DFT-HSE06 predicts that the point defect Cr$_{\mathrm{Ta}}$ (site 1 of 2) in SrTa$_4$O$_{11}$ [P6$_3$22] (substituted fraction x = 1/8) has a substitution energy of 6.66 eV.
r²SCAN+D3(BJ) gives the point defect Co$_{\mathrm{Ge}}$ in germanium disulfide [P4$_2$/nmc] (substituted fraction x = 1/8) (remark: doubtful) a substitution energy of 1.23 eV.
r²SCAN+rVV10 gives the point defect Bi$_{\mathrm{Si}}$ in τ4-FeAl$_3$Si$_2$ [Pbcn] (substituted fraction x = 1/8) a substitution energy of 1.77 eV.
DFT (LDA) gives Pd substituting for Ag (site 1 of 2) in Ag4Al5 [P-1] (1 in 16) (remark: doubtful: it includes the strain energy of another functional's geometry) a substitution energy of -1.38 eV.
DFT (LDA) gives the point defect Se$_{\mathrm{O}}$ in cubic perovskite strontium titanate (substituted fraction x = 1/24) (remark: doubtful: it includes the strain energy of another functional's geometry) a substitution energy of 6.88 eV.
DFT-HSE06 gives the point defect Au$_{\mathrm{Ag}}$ in Zr$_2$AgSe$_4$ [I4$_1$/amd] (substituted fraction x = 1/4) a substitution energy of 0.54 eV.
DFT-PBEsol gives a vanadium dopant on a Ru site in pyrite-type ruthenium dioxide (substituted fraction x = 1/8) a substitution energy of -3.17 eV.
r²SCAN+rVV10 gives S substituting for P (site 2 of 4) in In6GaP7 [P1] (1 in 14) (remark: doubtful) a substitution energy of 0.19 eV.
r²SCAN+D3(BJ) gives the point defect Ag$_{\mathrm{Zn}}$ in Ba$_3$Zn$_2$P$_4$ [C2/m] (substituted fraction x = 1/8) (remark: doubtful: it includes the strain energy of another functional's geometry) a substitution energy of 0.82 eV.
WC gives Cd_Cu in copper mercury tin telluride Cu₂HgSnTe₄ [I4̄2m] (site fraction 1/8) (remark: doubtful: it includes the strain energy of another functional's geometry) a substitution energy of -0.13 eV.
mBEEF gives the point defect Mg$_{\mathrm{Co}}$ in TiCoSi [P$\bar{6}$2m] (substituted fraction x = 1/9) (remark: doubtful: it includes the strain energy of another functional's geometry) a substitution energy of 1.75 eV.
DFT-PBEsol gives the point defect Co$_{\mathrm{Zn}}$ in Hf$_4$ZnN$_3$ [P6$_3$/mmc] (substituted fraction x = 1/6) a substitution energy of 0.78 eV.